low-density non-crystalline InGaZnO4 (mass density 4.75 g/cm³), H atom (neighbours Ga at 1.73 Å (which has 3 O), Ga at 1.75 Å (3 O); nearest O at 2.62 and 2.65 Å) at an O vacancy holding one H (charge +1; as H on metal; the missing O was bonded to 2 Ga and 1 Zn; nearest metals Ga at 1.7 Å, Ga at 1.9 Å, Zn at 2.3 Å, Ga at 3.6 Å and In at 3.8 Å) / LAK on r²SCAN geometries (remark: such values missed their lab check, which had only other elements; a learned potential made the glass) / ²H QCC (C_Q) 0.057 MHz / η (EFG) 0.53